[r2SCAN meta-GGA] titanium silicide (TiSi2) in No. 63, unsupported nanowire of diameter 1.47 nm with its axis along [100], made, modeled as a periodic Ti14Si28 cell of 42 atoms (remark: not checked against measurements; magnetic here, unlike the bulk, perhaps spuriously): E − E_bulk per atom at 0 K = 0.474 eV/atom, effective surface energy γ_eff at 0 K (excess energy per nominal area) = 1.96 J m-2
[r2SCAN meta-GGA] TaC in Fm-3m, free-standing 0.42 nm diameter [110] nanowire, 4 atoms per repeat, as Ta2C2 (remark: not checked against measurements; magnetic here, unlike the bulk, perhaps spuriously): E − E_bulk per atom at 0 K = 2.203 eV/atom, effective surface energy γ_eff at 0 K (excess energy per nominal area) = 3.36 J m-2
[PBEsol on rescaled r²SCAN geometries] tantalum nitride (Ta2N) in No. 164, unsupported nanowire of diameter 0.58 nm with its axis along [2-1-10], made, modeled as a periodic Ta4N2 cell of 6 atoms (remark: not checked against measurements): E − E_bulk per atom at 0 K = 1.807 eV/atom, effective surface energy γ_eff at 0 K (excess energy per nominal area) = 3.15 J m-2
[r2SCAN meta-GGA] Al-Zr compound Al3Zr in No. 139, self-supporting film (orientation (110), thickness 1.27 nm), D023, 9 atomic planes, Al termination on top and bottom (remark: not checked against measurements): per-atom excess energy E_exc vs. bulk (0 K, extra atoms vs. Al metal) = 0.217 eV/atom, excess energy normalised by nominal surface area (T = 0 K, extra atoms referred to aluminum metal) = 1.29 J m-2
[RPBE on rescaled r²SCAN geometries] Al3Ir in P63/mmc, free-standing 0.46 nm diameter [10-10] nanowire, 8 atoms per repeat, as Al6Ir2 (remark: not checked against measurements; partly reconstructed from the ideal cut): E − E_bulk per atom at 0 K = 1.275 eV/atom, effective surface energy γ_eff at 0 K (excess energy per nominal area) = 1.50 J m-2
[RPBE on rescaled r²SCAN geometries] Ti in No. 194, self-supporting film (orientation (10-11), thickness 1.11 nm), 10 atomic planes, both surfaces ending in Ti 0.37 Å above the adjacent plane as cut (remark: not checked against measurements): E − E_bulk per atom at 0 K = 0.350 eV/atom, effective surface energy γ_eff at 0 K (excess energy per nominal area) = 1.77 J m-2
[PBEsol on rescaled r²SCAN geometries] Sc-Al compound ScAl in No. 221, self-supporting film (orientation (110), thickness 3.1 nm), 13-layer slab (remark: not checked against measurements): E − E_bulk per atom at 0 K = 0.110 eV/atom, effective surface energy γ_eff at 0 K (excess energy per nominal area) = 1.45 J m-2